Computed values

formula & symmetry & theory & remark & ΔE$_f$ [eV/atom] \\
\hline
CdSiAsN & I2$_1$2$_1$2$_1$, #24 & PBEsol & - & -0.21 \\
TaMo3S4Te4 & Pm & r2SCAN+D3(BJ) & - & -0.67 \\
Ba$_5$P$_4$ & Cmce, #64 & r2SCAN-L & doubtful: it includes the strain energy of another functional's geometry & -1.22 \\
Ni$_2$RuTiSi$_5$ & P3m1, #156 & LDA & doubtful: it includes the strain energy of another functional's geometry & -0.49 \\
Mn6Al5Ge & Cmmm & PBEsol & - & -0.20 \\
Zr2Sc4FeAs2 & Amm2 & r2SCAN & - & -0.71 \\
In$_5$CuS$_4$Se$_4$ & P$\bar{4}$2m, #111 & LDA & doubtful: it includes the strain energy of another functional's geometry & -0.53 \\
GaLiS$_2$ & I$\bar{4}$2d, #122 & PBEsol & - & -1.04 \\
Al$_6$Mn$_2$LuLa & Fm$\bar{3}$m, #225 & PBEsol & - & -0.22 \\
Rb2ZrClBr5 & I4mm & SCAN+rVV10 & - & -2.08 \\
PtGe2SeTe2 & Imm2 & PBEsol & - & -0.04 \\
NiCo$_4$ & Immm, #71 & BEEF-vdW & - & 0.01 \\